Simulation summary

amorphous Ga-Zn-O with Ga:Zn = 1:2, O atom (neighbours Zn at 1.89 Å (which has 4 O), Zn at 1.92 Å (4 O), Zn at 2.00 Å (4 O), Zn at 2.13 Å (3 O); 3.31 Å from the defect) at an O vacancy (charge 0; the missing O was bonded to 1 Ga and 2 Zn; nearest metals Zn at 1.6 Å, Zn at 1.6 Å, Ga at 1.6 Å, Zn at 3.3 Å and Zn at 3.4 Å) | LAK on r²SCAN geometries (remark: such values missed their lab check; a learned potential made the glass; the sign means little, as η is near 1) | ¹⁷O quadrupolar coupling constant C_Q -1.23 MHz | asymmetry parameter of the nuclear quadrupole interaction 0.84
α-Ga2O3 (R-3c) with Mo on 6.25% of the Ga sites (2.6×10²¹ cm⁻³), periodic array of neutral dopants, at the undoped r2SCAN lattice, no spin-orbit coupling | TASK on r²SCAN geometries (remark: not checked against measurements) | change in VBM energy due to doping, with the host atom cores as reference -0.083 eV | unfolded weight at the valence band edge Ev 94 % | Mo character at the top of the valence band 0.3 % | difference in valence band edge energy between spin channels (minority minus majority) 0.020 eV | conduction-band shift ΔEc relative to the undoped crystal, aligned at the host cores 0.197 eV | CBM spectral weight 94 %
wurtzite GaN (P63mc), Sc on Ga's site next to Zn on Ga's site, charge 0, spin 1/2, about Cs symmetry, nucleus: Ga with 4 N at 1.93 to 1.96 Å, 1.95 Å from the atom with the most spin | hybrid DFT (HSE06) (remark: the isotropic part lacks core polarization) | ⁶⁹Ga A-tensor eigenvalue of least magnitude -83.6 MHz | middle principal value of A(⁶⁹Ga) by magnitude -86.5 MHz | gallium-69 hyperfine parameter along the principal axis of strongest coupling -86.6 MHz
monoclinic ZrO2 (P21/c), Ca on Zr's site next to Si on Zr's site, charge -1, spin 1/2, about C1 symmetry, nucleus: Zr with 7 O at 2.07 to 2.26 Å, 2.26 Å from the atom with the most spin | DD-PBE0 on HSE06 geometries (remark: this charge is never the stable one; the isotropic part lacks core polarization) | anisotropic component (A∥ − A_iso)/2 of the ⁹¹Zr hyperfine tensor -0.39 MHz
a-Y₂Si₂O₇, one triplet O2 molecule | rev-vdW-DF2 on r²SCAN+rVV10 geometries (remark: not checked against measurements; a learned potential made the glass; the search can miss sites where the gas takes an electron or reacts) | ΔE_sol (free gas → lowest-energy site, negative if exothermic, median over 5 cells) 0.25 eV
gaseous Bi2F10 in the saturated vapor over solid BiF5, chain structure, space group I4/m, 1 formula unit per primitive cell | rev-vdW-DF2 (remark: this method missed its lab check on differences between like compounds; melting and decomposition are ignored; the crystal's bond lengths may be wrong, to judge by measurements; this functional's sublimation energies depend on the pseudopotentials) | mole fraction in the saturated vapor at a total pressure of 1 Torr 0.99
beta-gallium oxide, substitutional Au on the Ga site, oct. Ga site, uncharged, defect conc. 1E20/cm³, direction-averaged | HSE06 (partly with r²SCAN force constants) + T-matrix and Boltzmann transport (remark: the same calculation in r2SCAN missed its lab check) | lattice thermal conductivity κL at 200 K 20.1 W/(m K) | lattice thermal conductivity κL at 400 K 10.1 W/(m K) | lattice thermal conductivity κL at 600 K 6.86 W/(m K)
Aurivillius-phase strontium bismuth tantalate (No. 36), substitutional Ce on the Ta site | hybrid DFT (HSE06) (remark: less sure for a partly filled d or f shell; the host's gap is unsure; not checked against measurements) | (+/−) transition level above the valence band 1.11 eV | (+/−) transition level below the conduction band 2.65 eV
reaction CoCp(CO)2(g) + 1/2 CH3CH(CH3)OH(g) → Co(s) + CpH(g) + 1/2 CH3C(CH3)O(g) + 2 CO(g) | optB88-vdW//rev-vdW-DF2 (remark: this method missed its lab check, putting depositions too far uphill) | reaction energy (electronic) 2.02 eV | reaction free energy ΔG(T = 200 °C, pi = 1 bar for each gas) 0.39 eV | reaction free energy ΔG(T = 300 °C, pi = 1 bar for each gas) 0.09 eV | reaction free energy ΔG(T = 400 °C, pi = 1 bar for each gas) -0.21 eV
wurtzite AlN (P63mc), B on Al's site next to B on Al's site, charge -1, spin 1/2, about C1 symmetry, nucleus: B with 4 N at 1.52 to 1.72 Å, part of the defect, 3.79 Å from the atom with the most spin | PBEsol on HSE06 geometries (remark: this charge is never the stable one) | a_iso(¹¹B) -0.28 MHz | b(¹¹B) (A∥ = a + 2b) 0.24 MHz | ¹¹B quadrupolar coupling constant CQ -1.29 MHz | atomic spin population (Voronoi partitioning) 0.001 electrons
reaction Ti(N(CH3)2)2Cl2* → Ti(N(CH3)2)Cl2* + N(CH3)2* on Si-terminated C54-TiSi2(111) precovered with 8.8 Si per nm², slab cell with a surface area of 1.36 nm² | rev-vdW-DF2 (remark: this method missed its lab check on clean surfaces' barriers; DFT didn't follow the whole path; it binds differently on the clean surface) | coverage-induced shift of the transition-state energy from its clean-surface value, both relative to the gas phase 0.83 eV
cubic BN (F-43m) with O on 1.56% of the N sites (1.3×10²¹ cm⁻³), periodic array of neutral dopants, at the undoped r2SCAN lattice, no spin-orbit coupling | TASK on r²SCAN geometries (remark: the same calculation in HSE06 missed its lab check) | computed dopant-induced band-gap change ΔEg between host-derived band edges -0.052 eV
ZnO(101̄0) (wurtzite, clean surface), C atom (in C4H10AlO; bonded to H, O and 2 C) of the adsorbed product of the step AlMe2(OiPr) → AlMe(OiPr)* + Me*, at a coverage of 0.75/nm² | r²SCAN+rVV10 (remark: the product may have lower forms) | interatomic distance between bonded C and H atoms 1.10 Å | interatomic distance between bonded C and O atoms 1.45 Å | smallest bond length d(C–C) 1.51 Å | d_max(C–C) 1.52 Å | height z (z = 0 at the top heavy atom of the adsorbate-free surface) 2.8 Å
P diffusion along the Σ9 (221)[1-10] symmetric tilt grain boundary in fcc Ir | RPBE (remark: the same calculation in r2SCAN missed its lab check) | Em(P_Ir–V_Ir) along [11̄0] 1.33 eV | Em(P_Ir–V_Ir) along [114̄] 1.42 eV | phosphorus interstitial or interstitialcy migration barrier in the [11̄0] direction 0.74 eV | phosphorus interstitial or interstitialcy migration barrier in the [114̄] direction 3.68 eV
the reaction Rh(C2H4)2(acac)* → Rh(CH3C(O)CHC(CH2)O)(C2H4)2* + H* on Rh(111) precovered with 10.2 Si per nm², 1.57 nm² cell, acac: acetylacetonate | r²SCAN+rVV10//rev-vdW-DF2 (remark: the same calculation in rev-vdW-DF2 missed its lab check on clean surfaces' barriers; the surface itself rearranges; a bond is so stretched that an adsorbate may be little more than its pieces; an adsorbed state may be short-lived; the slab's lower magnetic state isn't used) | forward activation barrier from the adsorbed reactant 1.11 eV
monoclinic HfO2 (P21/c), Nb on Hf's site next to a vacancy of O, charge +2, spin 1/2, on the O site with 3 Hf at a mean 2.08 Å, about C1 symmetry, nucleus: Hf with 6 O at 2.02 to 2.21 Å, 3.47 Å from the atom with the most spin | r²SCAN on HSE06 geometries | atomic spin population (Voronoi partitioning) 0.125 electrons
β-Si3N4(0001) with 6.0 NH2 and 6.0 NH per nm², band of the N-H stretch of hydrogen-bonded NH2 bonded to Hf and Si (one mode per cell) at the reacting site after the step N-H* + HfBr4 → N-HfBr3* + HBr, 1.5 nm² cell | rev-vdW-DF2 (remark: not checked against measurements; the product may have lower forms) | IR intensity per cell with the field normal to the surface 14 km/mol
silicon (100) surface in the 2×1 reconstruction with one fluorine atom at each end of every dimer, etch step (*Si)2SiF2 + Cl2(g) → (*Si)SiClF2 + *SiCl (Cl2 breaking the Si-Si back bond; once the site has reacted with 1 F2), A_cell = 1.18 nm² | r²SCAN+rVV10 | Si-Cl distance at the TS (shorter of the two bonds formed) 2.65 Å | Si-Cl distance at the TS (longer of the two bonds formed) 4.02 Å | TS bond distance of the Cl–Cl bond cleaved in the reaction 2.24 Å | TS bond distance of the Si–Si bond cleaved in the reaction 2.71 Å
the reaction MoCp(CO)2(NO)* → MoCp(CO)2* + NO* on Mo(110) precovered with 11.4 O per nm², 1.75 nm² cell | rev-vdW-DF2 (remark: this method missed its lab check on clean surfaces' barriers; the layer rearranges into a higher form than its reference, and a lower one may exist; the layer has a lower arrangement that the search missed) | forward activation barrier from the adsorbed reactant 0.90 eV
reaction Mo((CH3)3CN)2(N(CH3)2)2(NH3)* → Mo((CH3)3CN)2(N(CH3)2)2(NH2)* + H* on Mo/N-terminated β-Mo2N(001) | harmonic transition-state theory on rev-vdW-DF2 (remark: this method missed its lab check on barriers; the program warned about an electronic state; a much lower path may exist) | lg(k_fwd/s⁻¹) at 200 °C -10.6 | lg(k_fwd/s⁻¹) at 300 °C -6.3 | lg(k_fwd/s⁻¹) at 400 °C -3.3
NaCl-type GaN with 8.33% Zn and 8.33% Ge substitution on the cation sublattice, fully relaxed, single Ga₄₀Zn₄Ge₄N₄₈ SQS | DFT (PBEsol) (remark: the same calculation in r2SCAN+rVV10 missed its lab check) | ΔE vs. wurtzite (B4) 801.7 meV per formula unit
rutile tin dioxide (No. 136), substitutional Mn on the Sn site, charge +1, spin 2, about C2v symmetry, nucleus: Sn with 6 O at 2.06 to 2.09 Å, 3.16 Å from the atom with the most spin, mean of 2 alike | PBEsol on HSE06 geometries (remark: the isotropic part lacks core polarization) | isotropic ¹¹⁹Sn hyperfine coupling constant A_iso -103 MHz | A_dip(¹¹⁹Sn) (A∥ = A_iso + 2A_dip) -2.80 MHz
MoOBr3 adsorbed on Si-terminated Mo5Si3(110) | RPBE//rev-vdW-DF2 (remark: the same calculation in rev-vdW-DF2 missed its lab check) | adsorption energy (negative values indicate binding) -1.78 eV | formation energy ΔEf with respect to solid molybdenum and gaseous HBr, H₂O and H₂ -2.70 eV
LaF₃ (0001), ligand transfer F* + Al(C2H5)3 → C2H5* + AlF(C2H5)2, which hands C2H5 to a top La atom (originally bonded to 9 F), 1.33 nm² slab cell | rev-vdW-DF2//r²SCAN+rVV10 (remark: not checked against measurements) | pre-reaction adsorption energy, negative for a bound state -1.35 eV | energy of the separated products relative to the separated reactants 0.86 eV | reaction energy to the adsorbed products, referenced to the separated reactants, excluding desorption -0.19 eV | desorption energy (E_des) of the gas-phase product 1.05 eV
anatase TiO2 (I41/amd), vanadium (V, which isn't a vacancy) on Ti's site, charge -1, spin 1, about C2v symmetry, nucleus: Ti with 6 O at 1.93 to 2.01 Å, 3.0 Å from the atom with the most spin, mean of 2 alike | PBEsol on HSE06 geometries (remark: hardly checked against measurements for such a metal) | ⁴⁷Ti isotropic hyperfine coupling constant -2.29 MHz | dipolar hyperfine constant T for ⁴⁷Ti (A∥ = a_iso + 2T) -0.08 MHz
amorphous In-Ga-Zn oxide (In:Ga:Zn = 3:2:1), O atom (neighbours Ga at 1.86 Å (which has 5 O), Ga at 1.90 Å (5 O), In at 2.27 Å (6 O)), defect-free, quenched sample 8 | DFT (r2SCAN) (remark: not checked against measurements; a learned potential made the glass) | O 1s binding energy shift in the initial-state approximation, relative to the O mean in the pristine film -0.54 eV
SrTiO₃(001) (tetragonal, SrO-terminated), bare before adsorption of 9.9 HF per nm², reaction HF(g) → HF(surface, split or whole), 1.21 nm² slab cell | r²SCAN+rVV10 (remark: not checked against measurements; a rebuilt layer, which a real surface needn't reach) | integral reaction energy at this coverage, averaged from zero coverage -1.79 eV | coverage-averaged reaction energy, 7.4 nm⁻² → this coverage -1.49 eV
amorphous In-Ga-Zn oxide (In:Ga:Zn = 3:1:2), mean spectrum of 8 random O atoms, defect-free, quenched sample 7, 1 eV broadening, energy scale calibrated to ZnO's measured peak | LAK with a full core hole on r²SCAN geometries (remark: such values missed their lab check; a learned potential made the glass) | O K-edge XANES onset energy at σ = 0.25 Mb 531.60 eV | centroid energy of the O K-edge absorption spectrum between 528 and 548 eV 538.38 eV | position of the 1st of 2 absorption peaks at the O K edge 533.6 eV | position of the 2nd of 2 oxygen K-edge absorption peaks 537.8 eV
magnesium aluminate spinel, substitutional Si on the Al site | hybrid DFT (HSE06) (remark: this charge state isn't settled) | closest silicon–oxygen distance, charge state +1 1.81 Å | magnitude of the Si displacement from its lattice site for defect charge +1 0.00 Å | closest silicon–oxygen distance, charge state -1 1.83 Å | magnitude of the Si displacement from its lattice site for defect charge -1 0.04 Å
monolayer AgLaP₂Se₆ in the CuInP₂S₆ structure, relaxed from a polar start, dipole down | HSE06 on r²SCAN+rVV10 geometries (remark: not checked against measurements; another form is lower than the polar one) | computed energy band gap 2.68 eV
In-Ga-Zn oxide (amorphous, 3:1:1 metal atomic ratio), O atom (bonded to 2 In and 1 Zn; 3.23 Å from the defect) at an O vacancy holding one H (charge +1; as H on metal; the missing O was bonded to 2 In and 1 Ga; nearest metals Ga at 1.8 Å, In at 2.1 Å, In at 2.6 Å, In at 3.2 Å and In at 3.7 Å) | LAK on r²SCAN geometries (remark: such values missed their lab check; a learned potential made the glass; the sign means little, as η is near 1) | ¹⁷O quadrupolar coupling constant C_Q -4.68 MHz
amorphous In-Ga-O with In:Ga = 1:1, O atom (bonded to 2 In and 1 Ga; 3.04 Å from the defect) at an O vacancy (charge 0; the missing O was bonded to 3 In and 1 Ga; nearest metals Ga at 1.5 Å, In at 2.0 Å, In at 2.4 Å, In at 2.5 Å and Ga at 3.5 Å) | LAK on r²SCAN geometries (remark: such values missed their lab check; a learned potential made the glass) | ¹⁷O quadrupolar coupling constant C_Q 4.26 MHz